DFT results

Task: estimate the MEAM (force field) result for Fe$_{8}$Co$_{7}$Ni (P4/mmm) (under 9 GPa).
Answer: cell volume per atom 11 Å³ per atom

Task: estimate the MACE-MPA-0 (machine-learned potential) result for MoMn (Cmmm).
Answer: cell volume per atom 14 Å³ per atom

Task: estimate the r2SCAN meta-GGA result for cubic NbN (at the lattice parameters of ZrN).
Answer: density of states within about 0.2 eV of the Fermi energy 0.569 states/eV per atom

Q: What does HSE06@PBE give for AlGaPAs (Pmc21) (at 1 GPa)?
A: The calculated bandgap energy is 1.8 eV.

Task: estimate the PET-MAD-S 1.6 (machine-learned potential) result for hexagonal-diamond Ge.
Answer: Voigt–Reuss–Hill shear modulus 38.02 GPa, isotropic Young's modulus in the Voigt–Reuss–Hill (VRH) scheme 94.06 GPa, C$_{11}$ 114.7 GPa, C$_{12}$ 38.54 GPa, C$_{13}$ 22.81 GPa and C$_{33}$ 139.2 GPa
In experiments on Ge (Fd-3m), the shear modulus is 54.8 GPa and the Young's modulus is 141 GPa (orientation average).

Q: What does DFT (PBEsol) give for PtP$_{2}$ (Pa$\bar{3}$) (at the lattice parameters of PtAs$_{2}$)?
A: The mean nearest-neighbor separation is 2.350 Å and the mean distance d$_{avg}$ of the 4 nearest atoms from the P site is 2.452 Å.

Task: estimate the DFT (PBE) result for 1T-LiTiS$_{2}$.
Answer: density of states within about 0.2 eV of the Fermi energy 0.535 states/eV per atom and average Fermi velocity 3.547 10⁵ m/s

Q: What does SevenNet-l3i5 (machine-learned potential) give for Pb2HfNbO6 (#123) (under an applied pressure of 5 GPa)?
A: The cell volume per atom is 14 Å³ per atom.

Task: estimate the GFN1-xTB (tight binding) result for ordered Sn$_{0.75}$Si$_{0.25}$ (P3m1).
Answer: lowest Γ-point phonon frequency excluding acoustic modes (imaginary reported as negative) 18.51 cm-1

Task: estimate the r2SCAN meta-GGA result for HfRhGe (P-62m).
Answer: cell volume per atom 16 Å³ per atom

Q: What does DFT (PBE) give for HfNiGe$_{2}$ (Pmc2$_{1}$) ((001) plane strained biaxially by +1.5%)?
A: The cell volume per atom is 17 Å³ per atom.

Task: estimate the PET-OMat-S (machine-learned potential) result for CdMnSeTe (R-3m) (remark: doubtful: it relaxed to a cell whose proportions differ from the given one's by over 8%).
Answer: lowest Γ-point phonon frequency excluding acoustic modes (imaginary reported as negative) 31.76 cm-1

Task: estimate the HSE06 hybrid DFT result for MnLi$_{2}$Sn (Fm$\bar{3}$m).
Answer: largest single-site spin moment (m$_{max}$) 4.517 μB

Task: estimate the PBE+U result for Ca$_{3}$MnVO$_{6}$ (R$\bar{3}$c).
Answer: magnetic moment 0.4 μB per atom

Q: What does r2SCAN meta-GGA give for ZrTa$_{2}$Si$_{2}$Ge (Cmmm) (under 15 GPa)?
A: The cell volume per atom is 15 Å³ per atom.

Q: What does DFT (PBEsol) give for Ag$_{2}$NiSn (Pmm2)?
A: The cell volume per atom is 16 Å³ per atom.